MgCdSSe (No. 160), -1.2% axial strain in the [0001] direction by PET-OMat-S (machine-learned potential) -> wavenumber of the lowest-lying optical phonon at the Brillouin zone centre (negative if imaginary) 47.16 cm⁻¹
SiC₇ (No. 215), biaxially strained by +0.8% in the (001) plane by GFN1-xTB (tight binding) -> wavenumber of the lowest-lying optical phonon at the Brillouin zone centre (negative if imaginary) 493.1 cm⁻¹